TiOsP in P31m, neutral P vacancy (next to 6 Os and 3 Ti), 27-atom cell by GGA-PBEsol -> DOS within ~0.4 eV of E_F 0.529 states/eV per atom
Mg10InAs in #38, Cd incorporated on the Mg sublattice (site 6 of 7), 10% Cd substitution by GGA-PBEsol -> DOS within ~0.4 eV of E_F 0.397 states/eV per atom
Sn2GeSi in P3m1 by rSCAN -> DOS within ~0.4 eV of E_F 0.122 states/eV per atom
HfZrN2 in #2, P incorporated on the N sublattice (next to 4 Hf and 2 Zr), site fraction 1/16 by GGA-PBE -> DOS within ~0.4 eV of E_F 0.329 states/eV per atom
LaScSb in #139 by r²SCAN -> DOS within ~0.4 eV of E_F 1.240 states/eV per atom
bcc Ta by r²SCAN -> DOS within ~0.4 eV of E_F 1.234 states/eV per atom
Ta3W3C5 in #8 by revPBE -> DOS within ~0.4 eV of E_F 0.388 states/eV per atom
CoPtNi in #107, neutral antisite Pt on the Ni sublattice, 27-atom supercell by WC -> DOS within ~0.4 eV of E_F 1.127 states/eV per atom, spin polarization near the Fermi level -56.83 %, net magnetic moment of the simulation cell (spin only) 25.3 Bohr magnetons, largest on-site spin moment 1.833 Bohr magnetons
Pd2GeSi in #31, Ga incorporated on the Ge sublattice, 25% Ga substitution by PBE+SOC -> DOS within ~0.4 eV of E_F 0.283 states/eV per atom
HfNbSe4, Br incorporated on the Se sublattice (next to 1 Hf and 2 Nb) in a sheet, 12.5% Br substitution by WC (remark: doubtful: the cells may differ in a second way, such as a distortion that only some of them made, so their differences needn't come from the stated change) -> DOS within ~0.4 eV of E_F 0.403 states/eV per atom
Hf2CN in #123, neutral vacancy on the Hf sublattice (next to 4 C and 2 N), 32-atom supercell by r²SCAN -> DOS within ~0.4 eV of E_F 0.186 states/eV per atom
Al2Cu in #164 by optB88-vdW -> DOS within ~0.4 eV of E_F 0.259 states/eV per atom
PtTe in #166 by GGA-PBE -> DOS within ~0.4 eV of E_F 0.483 states/eV per atom
AuAg9InSn in #99 by AM05 -> DOS within ~0.4 eV of E_F 0.289 states/eV per atom
alpha-Ti in #194, substitutional Hf impurity, 6.25% Hf substitution by GGA-PBE -> DOS within ~0.4 eV of E_F 1.187 states/eV per atom
yuanjiangite (AuSn) by r²SCAN+rVV10 -> DOS within ~0.4 eV of E_F 0.320 states/eV per atom
SiC in #8 by r²SCAN (remark: doubtful) -> DOS within ~0.4 eV of E_F 0.117 states/eV per atom
Sn2Si3C2Ge3 in #1 by r²SCAN+SOC -> DOS within ~0.4 eV of E_F 0.086 states/eV per atom
Hf2ZrCN2 in #156, Mo incorporated on the Hf sublattice (next to 3 C and 3 N), site fraction 1/8 by GGA-PBEsol -> DOS within ~0.4 eV of E_F 0.277 states/eV per atom
Mo3ReS8 in #25, As incorporated on the S sublattice (site 4 of 4), site fraction 1/16 by PBE+D3(BJ) -> DOS within ~0.4 eV of E_F 0.283 states/eV per atom
TaWMoP3 in #156, Zr incorporated on the Ta sublattice, site fraction 1/4 by r²SCAN -> DOS within ~0.4 eV of E_F 0.378 states/eV per atom
HfZrNbN3 in Imm2, Ta substituting for Nb, 11.1% Ta by GGA-PBE -> DOS within ~0.4 eV of E_F 0.345 states/eV per atom
TaS2, P incorporated on the S sublattice in a sheet, site fraction 1/24 by RPBE (remark: doubtful) -> DOS within ~0.4 eV of E_F 0.603 states/eV per atom
MnP-type PtGe by GGA-PBEsol -> DOS within ~0.4 eV of E_F 0.267 states/eV per atom